Q: What does GGA-PBE give for TiGe in P63/mmc?
A: The computed E_g is 0.00 eV.

Task: estimate the r2SCAN meta-GGA result for InGa4P2Sb3 in Imm2.
Answer: computed E_g 0.28 eV

Task: estimate the RPBE result for the (112̄0) face of 4H-SZn in P6₃mc (7.7 Å slab).
Answer: computed E_g 3.06 eV
As measured, bulk SZn (4H, P63mc) has a band gap of 3.85 eV.

Q: What does vdW-DF-cx give for spinel Cu₂GeO₄?
A: The computed E_g is 0.00 eV.

Q: What does AM05 give for monoclinic Cd₂HgMgSe₄ in Cm?
A: The computed E_g is 0.70 eV.

Task: estimate the r2SCAN meta-GGA result for Na3P in Immm.
Answer: computed E_g 1.35 eV

Task: estimate the PBE+D3(BJ) result for a sheet of tetragonal BrOSb in P4/nmm (number of layers: 1).
Answer: computed E_g 1.78 eV

Task: estimate the HSE06@PBE result for orthorhombic Cd₂Cs₂Se₅TeY₂ in Amm2.
Answer: computed E_g 2.70 eV